DFT results

Compound	Space group	Functional	Energy of formation [eV/atom]
BaSn<sub>2</sub>S<sub>5</sub>	No. 56	r²SCAN+rVV10	-1.0
RuBr<sub>2</sub>F	No. 71	optB86b-vdW	-0.7
ThCu<sub>2</sub>P<sub>2</sub>	No. 164	r²SCAN+rVV10	-0.9
KLaHf<sub>2</sub>O<sub>6</sub>	No. 146	r²SCAN	-3.5
LiHg<sub>2</sub>GaSe<sub>4</sub>	No. 82	r²SCAN+rVV10	-0.6
La3RuI3	P21/m	HSE06+D3	-1.2
K<sub>2</sub>Zn	No. 62	r²SCAN+rVV10	0.1
K2Na3NpO6	C2/m	r²SCAN	-2.2